{"compound": "VTaC2", "space_group": "P4/mmm", "system": "(110) surface, 4.3 Å film", "method": "DFT (LDA)", "remark": "doubtful: it includes the strain energy of another functional's geometry", "surface energy σ [J/m^2]": 2.1}
{"compound": "β-cesium chloride(001) surface", "system": "film thickness 10.3 Å", "method": "r2SCAN+D3(BJ)", "surface energy σ [J/m^2]": 0.1}
{"compound": "Ta2AsP(11-20) surface", "space_group": "P-6m2, hexagonal", "system": "film thickness 5.0 Å", "method": "SevenNet-l3i5 (machine-learned potential)", "surface energy σ [J/m^2]": 1.8}
{"compound": "Ti2MnCo(110) surface", "space_group": "P4/mmm, tetragonal", "system": "film thickness 8.4 Å", "method": "RPBE", "remark": "doubtful: it includes the strain energy of another functional's geometry", "surface energy σ [J/m^2]": 2.3}
{"compound": "orthorhombic zinc germanium nitride(010) surface", "space_group": "Pna21, orthorhombic", "system": "film thickness 9.7 Å", "method": "PET-OMat-S+D3(BJ) (machine-learned potential)", "surface energy σ [J/m^2]": 2.0}
{"compound": "AgIn(11-20) surface", "space_group": "P-6m2, hexagonal", "system": "film thickness 4.8 Å", "method": "DFT (LDA)", "surface energy σ [J/m^2]": 0.9}
{"compound": "lead(IV) sulfide(100) surface", "space_group": "I4/mcm, tetragonal", "system": "film thickness 6.1 Å", "method": "PET-MAD-S 1.6 (machine-learned potential)", "surface energy σ [J/m^2]": 0.4}
{"compound": "Ir2Al9(001) surface", "space_group": "P21/c, monoclinic", "system": "film thickness 13.1 Å", "method": "PET-MAD-S 1.6 (machine-learned potential)", "surface energy σ [J/m^2]": 1.8}